First-principles data

HSE06 + one-dimensional multiphonon theory gives substitutional Bi complexed with substitutional C in diamond-cubic Ge (#227) (M_tot = 1 μ_B at q = 0, M_tot = 0 μ_B at q = -1) (remark: from an extrapolated curve; such values missed their lab check badly, and real capture can be far faster) a direct multiphonon electron capture cross-section at 300 K, charge state 0 of 6.8e-14 cm², a direct multiphonon electron capture cross-section at 150 K, charge state 0 of 1.2e-13 cm², a direct multiphonon electron capture cross-section at 450 K, charge state 0 of 4.7e-14 cm², an electron capture coefficient Cn at 300 K by direct multiphonon capture, initial charge state 0 of 1.7e-06 cm³/s and an activation energy of the electron capture cross-section near 300 K, charge state 0 of -0.02 eV.

r2SCAN+rVV10 predicts that initially adsorbate-free Si(111)-(2×2) with adatoms and rest atoms, bearing 5.9 adsorbed HF per nm² (1.53 nm² slab cell) (remark: a rebuilt layer, which a real surface needn't reach) has a Bader charge state (average net charge) of newly added F attached to 1 Si of -0.87 e and a ⟨d(F–Si)⟩ for added F bonded to 1 Si of 1.581 Å.

transition-state theory with Eckart tunneling on CCSD(T)//ωB97X-D3(BJ) predicts that the gas-phase reaction TiCl4 + CH3CH2OH → Ti(CH3CH2O)Cl3 + HCl (remark: the same calculation in ωB97M-V missed its lab check on rates; its basis overbinds saddles with such heavy atoms, so the barrier is probably too low) has a log10 k_HPL at 100 °C (k in cm³/molecule/s) of -16.7, a log10 k_HPL at 200 °C (k in cm³/molecule/s) of -16.2, a log10 k_HPL at 300 °C (k in cm³/molecule/s) of -15.9 and a log10 k_HPL at 400 °C (k in cm³/molecule/s) of -15.6.

r2SCAN+rVV10 predicts that monoclinic (P21/c) ZrO2 with Y on 3.12% of cation sites and Cl on 1.56% of anion sites (unstressed, disorder represented by a single Zr31YO63Cl quasirandom cell) has a mean static k value at fixed strain of 20.1, a smallest principal component of the clamped static dielectric tensor of 16.6, an intermediate principal clamped static permittivity ε^S of 20.9 and a largest principal static dielectric constant at fixed strain of 22.8.

detailed balance with unit sticking on r2SCAN+rVV10//rev-vdW-DF2 predicts that Al(CH3CH(CH2)CH3)2F(ads) on Ni2Al3(10-11) (Al termination) (remark: the same calculation in rev-vdW-DF2 missed its lab check on binding energies) has a log10 of the rate constant for desorption in s⁻¹ at 200 °C of -5.4, a log10 of the rate constant for desorption in s⁻¹ at 300 °C of -1.2 and a log10 of the rate constant for desorption in s⁻¹ at 400 °C of 1.8.

rev-vdW-DF2 predicts that InMe3 adsorbed on bare Ag(111) (coverage 0.87 × 10¹⁴ cm⁻², molecular state) (remark: the same calculation in r2SCAN+rVV10 missed its lab check) has an adsorption energy E_ads (negative = exothermic) of -0.72 eV.

r2SCAN+rVV10 gives one Kr atom in amorphous MgAl2O4 (at one cell's lowest site, centred 2.12 Å from the nearest atom of the undisturbed glass, closest contact Kr to O 2.61 Å) (remark: not checked against measurements; a learned potential made the glass; bonds of the glass change) a gas insertion energy E_ins (w.r.t. the free gas, negative for binding) of 2.09 eV and a ZPE correction to the solution energy of 0.02 eV.

RPBE ΔSCF on r2SCAN+rVV10 geometries predicts that a surface Pd atom (bonded to 9 Pd, and to Co of the adsorbate; 0.1 Å above the adsorbate-free surface's top heavy atom; one of 2 alike) beside the adsorbed product of the step CoCp(CO)2 → Co(C5H5)(CO)* + CO* on pristine Pd(111) (surface coverage 0.95 nm⁻²) (remark: its lab check passed, but had no case like this; may be in another magnetic state; the product may have lower forms) has a Pd 3d5/2 core-level binding energy relative to EF (calibrated against one experimental peak) of 335.15 eV and a Pd 3d5/2 binding energy shift relative to the substrate peak of 0.07 eV.

harmonic transition-state theory on RPBE//rev-vdW-DF2 gives the reaction chd* → cyclo[CH2CHCHCHCHCH]* + H* on Ru(0001) precovered with 1.9 (MeCp) per nm² (1.59 nm² cell, chd: 1,3-cyclohexadiene) (remark: may be too fast, as any rise to the separated fragments isn't counted) a lg(k_fwd/s⁻¹) at 200 °C of 11.2, a lg(k_fwd/s⁻¹) at 300 °C of 11.5 and a lg(k_fwd/s⁻¹) at 400 °C of 11.7.

LAK on r2SCAN geometries gives a Zn atom (bonded to 5 O; to 4 O without the defect; 3.73 Å from the defect) at interstitial H (charge +1; as a hydroxyl; nearest metals Zn at 2.3 Å, Zn at 2.4 Å, Zn at 2.5 Å, Zn at 2.5 Å and Zn at 2.8 Å) in amorphous indium zinc oxide with an atomic In:Zn ratio of 1:5 (remark: such values missed their lab check; a learned potential made the glass) a ⁶⁷Zn quadrupole coupling C_Q (eQV_zz/h) of -24.0 MHz.

r2SCAN+rVV10 predicts that ZB AlN containing 8.33% beryllium and 8.33% germanium (cation basis) (unstressed, disorder represented by a single Al40Be4Ge4N48 quasirandom cell) (remark: not checked against measurements) has an E − Ewz of 20.5 meV per formula unit.

DFT (r2SCAN) gives C diffusion along the coincidence interface of Rh(111) with TiN(001) (surface cell ratio 16:11, misorientation 4.3°, ε1 = 2.4% and ε2 = -0.8% in TiN) (remark: this method missed its lab check; an idealized interface) a substitutional C energy relative to the most stable C site there of 1.16 eV and an energy of interstitial C above the most favourable C configuration there of 0.00 eV.

hybrid DFT (HSE06) gives H_i point defect near the interface of a-La2O3 on a-HfO2 (5.3 Å from interface 2 in a-La2O3, coordinated by 1 La and 1 O in the +1 charge state and by 3 La in the -1 charge state) (remark: one site in one model; the H stays a proton, with its electrons on the stack's own atoms) a net spin magnetic moment in charge state 0 of 1 μB, a H–O bond length, the shortest bond of the H atom, in charge state 0 of 0.972 Å, an atomic charge of H in the intrinsic atomic orbital basis, charge state 0 of 0.32 e and a maximum on-site spin moment from Hirshfeld partitioning, on La, charge state 0 of 0.24 μB.

r2SCAN+rVV10 gives a pristine Si-O bond near the interface of non-crystalline SiO2 on β-Ga2O3(-201) (1.7 Å into the amorphous SiO2 from interface 1, total charge 0, reaction: Si-O + H2 → Si-H + H-O) (remark: one path at one site in one model; the bonds that change differ from those named; an end point may not be fully relaxed; not checked against measurements) a ΔEFS vs. neutral site + H2(g) of 0.16 eV.

harmonic transition-state theory on rev-vdW-DF2 gives the reaction SiH3Cl* → SiH3* + Cl* on Si-terminated NbSi2(10-12) precovered with 5.2 I per nm² (1.53 nm² cell) (remark: this method missed its lab check on clean surfaces' barriers; the layer rearranges into a higher form than its reference, and a lower one may exist; an adsorbed state may be short-lived; the saddle has no imaginary mode on a rigid slab; the surface itself rearranges) a common logarithm of the rate constant of the back reaction in s⁻¹ per site, at 300 °C and unit coverages of 3.5.

ωB97M-V/SMD//B3LYP-D4 gives the breaking of the silicon-silicon bond in Si(SiH3)F2-SiH3 (a molecular model of silicon) by the HF2⁻ ion in water (with 4 extra explicit water molecules and 1 M etchant, via an associative route) (remark: this method missed its lab check) a ΔG‡ component at 25 °C from the electronic energy in vacuum of 112.1 kJ/mol, a continuum solvation contribution to the Gibbs energy of activation at 25 °C of -68.9 kJ/mol, a zero-point energy contribution to the Gibbs free energy of activation at 25 °C of 1.6 kJ/mol, a thermal enthalpy term in the activation free energy at 25 °C of -3.4 kJ/mol and a −TΔ‡S (25 °C) of 8.9 kJ/mol.

DFT (r2SCAN) predicts that an O vacancy complexed with an O vacancy in ordered Hf0.5Zr0.5O2 (#7) (first O site with 2 Hf and 2 Zr neighbours (average 2.19 Å), second O site with 2 Hf and 2 Zr neighbours (average 2.19 Å), total moment 1 μB in the -1 charge state and 0 μB in the -2 state, -2 state in a metastable structure) (remark: one charge is never the lowest (negative U); the host also self-traps holes; such values missed their lab check) has a 0 K emission peak width (FWHM) for capture of a VBM hole by the -2 charge state of 0.43 eV.

HSE06 (relaxed in HSE06) predicts that amorphous indium aluminum zinc oxide (In:Al:Zn = 3:1:2 in atomic ratio) with interstitial hydrogen (independent structural model 2 with 154 atoms) (remark: a learned potential made the glass; not checked against measurements; the RPA puts such levels lower in energy) has a (+1/-1) transition level below the conduction band minimum (most stable site for each charge state, hydride only for charge -1) of -0.90 eV and an EC − ε(+1/-1) with each charge state at its lowest-energy site of -0.48 eV.

r2SCAN+rVV10 predicts that a polar orthorhombic ZrO2(111) thin film (space group Pca2_1) with silver (111) top and bottom electrodes shorted together (6 cation planes thick, fcc Ag strained to fit the film, abrupt single-domain model, polarization counted from cubic fluorite, at the interface that the polarization points toward) (remark: not checked against measurements; the electrode is strained by up to 6.2%) has an interlayer spacing between the last cation layer of the film and the first electrode layer of 3.12 Å, an electrode rumpling (first atomic layer) of 0.25 Å, a Bader charge per unit area of the electrode half nearer the interface of -0.61 e/nm², a ⟨q_Bader⟩ of the film's outermost O atoms of -1.32 e and a signed distance from the film's outermost cation plane to its outermost oxygen atom (outward positive) of 0.88 Å.

RPBE//rev-vdW-DF2 predicts that *AlClF2 → *AlClF + *F on the Al/Ru-terminated RuAl(110) facet (remark: the top lies below the separated reactants or products) has an activation barrier relative to the adsorbed reactant of 0.53 eV and a TS energy vs. gas-phase reactant of -0.64 eV.

r2SCAN+rVV10 gives a single Ag adatom at a B step (with a triangular microfacet) of Ti(0001) (remark: this method missed its lab check on barriers; the program warned about an electronic state) an activation energy for adatom hopping on the upper terrace of 0.068 eV, an ESB for a descending hop (descent transition state relative to terrace transition state) of 0.516 eV and a ΔEES for the exchange mechanism, ETS(descent) − ETS(terrace) of 0.273 eV.

LAK on r2SCAN geometries gives a Ga atom (bonded to 6 O; 3.66 Å from the defect) at an O vacancy (charge 0; the missing O was bonded to 3 Ga; nearest metals Ga at 1.4 Å, Ga at 1.6 Å, Ga at 2.0 Å, Ga at 2.8 Å and Zn at 3.1 Å) in amorphous gallium zinc oxide with an atomic Ga:Zn ratio of 5:1 (remark: such values missed their lab check; a learned potential made the glass) a ⁷¹Ga QCC (C_Q) of 21.4 MHz.

PBE0-D3(BJ)/SMD//B3LYP-D4 with no outer waters gives the aqueous conversion of [Fe(C9H6NO)(H2O)4]²⁺ (octahedral, sextet, ligand bound by 1 phenolic O and 1 ring N) to [Fe(C9H7NO)(OH)(H2O)4]²⁺ (octahedral, sextet, ligand bound by 1 phenolic O, protonated at ring N) (balanced by liquid water; ligand, in any protonation state: 8-hydroxyquinolinate) (remark: not checked against measurements; a ligand is largely a radical, so the oxidation state is only formal) a Gibbs energy change under standard-state conditions at 25 °C of 15.9 kJ/mol.

hybrid DFT (HSE06) predicts that a Be-for-Ga substitution complexed with a N vacancy in wurtzite GaN (#186) (charge +1, spin 1/2, about C3v symmetry, nucleus: Be with 3 N at 1.71 Å, part of the defect, 3.71 Å from the atom with the most spin) (remark: this charge is never the stable one) has an A_iso(⁹Be) of 0.29 MHz, a ⁹Be dipolar HFC constant A_dip (A∥ = A_iso + 2A_dip) of -0.31 MHz, a beryllium-9 nuclear quadrupole coupling constant (NQCC) of 2.14 MHz, a quadrupolar asymmetry parameter ηQ of 0.00, a ∫(ρ↑ − ρ↓) dV over the atom's Voronoi cell of 0.034 electrons and a local p-channel spin population (PAW-sphere projection) of 0.001 electrons.